Simulation summary

HSE06 predicts that CoNiZn2 [P4/mmm] has a net spin moment of 0.39 μB/atom.
LDA gives NbRhCo2 [P4/mmm] an atomic volume of 12.2 Å³ per atom.
PBEsol+SOC predicts that Al2InPAs2 [Immm] (remark: doubtful: it includes the strain energy of another functional's geometry) has an enthalpy of formation of -0.18 eV/atom.
PBEsol predicts that ordered Ge0.5Si3.5C [R3m] (external pressure of 6 GPa) has a lowest Γ-point phonon frequency excluding acoustic modes (imaginary reported as negative) of 62.43 cm^-1.
r2SCAN gives Sr2AsCl [R-3m] ((0001) biaxial strain, ε = +3%) a static k value of 14.7.
MS1 predicts that Al3Cu2Mn [Cmmm] (remark: doubtful: it includes the strain energy of another functional's geometry) has an enthalpy of formation of -0.28 eV/atom.
PBEsol+D3(BJ) gives GaAlSe5 [I-4] a static k value of 21.2.
HSE06 predicts that CdSiF6 [R-3] has a lowest Γ-point phonon frequency excluding acoustic modes (imaginary reported as negative) of 95.63 cm^-1.
TASK predicts that B2AsBi [P-4m2] has a calculated minimum vertical band gap of 0.950 eV.
r2SCAN+D3(BJ) gives CdCa2As2 [Cmc2_1] an average high-frequency dielectric constant of 9.181 and a directionally averaged long-wavelength refractive index of 3.030.
PBEsol+DMFT predicts that CoCu8 [I4/mmm] has a largest paramagnetic-state d-shell local moment at long times of 1.250 μ_B, a largest instantaneous d-shell moment m_inst of 1.678 μ_B and a quasiparticle mass enhancement factor m*/m_b of 3.130.
r2SCAN predicts that Al3Cu2 [P-3m1] has a crystal density of 4.753 g/cm³, an average nearest-neighbor distance of 2.459 Å, an a-axis length of 4.098 Å, a unit cell dimension c of 4.998 Å and an avg. NN distance at the Cu site (11 neighbors) of 2.610 Å. In the lab, it shows a = 4.106, c = 5.094 Å (τ3).